freestanding (110)-oriented tetragonal HfO2 (P42/nmc) thin film with a thickness of 2 cation layers, indexed on a 3.6 × 3.6 × 5.2 Å cell, with 2 H2O taken up on each face per 26 Å² cell
functional: r2SCAN+rVV10
remark: not checked against measurements; sensitive to the arrangement of H
absolute difference in E_vac between the top and bottom surfaces: 0.01 eV

isolated slab with 6 metal-atom layers built from bulk P21/c Hf0.5Zr0.5O2 in the (010) orientation, Hf and Zr in alternate planes, with 1 × (O replaced by NH) on each face per 27 Å² cell
functional: r2SCAN+rVV10
remark: not checked against measurements; sensitive to the arrangement of H
absolute difference in E_vac between the top and bottom surfaces: 0.01 eV
change in ionization potential relative to the bare film (from the bulk VBM, averaged over both surfaces): -1.13 eV

isolated slab with 8 metal-atom layers built from bulk ferroelectric Pca21 ZrO2 in the (110) orientation, polar axis c, with 1 × (O replaced by NH) on each face per 37 Å² cell
functional: PBEsol on r2SCAN+rVV10 geometries
remark: not checked against measurements; sensitive to the arrangement of H
absolute difference in E_vac between the top and bottom surfaces: 0.01 eV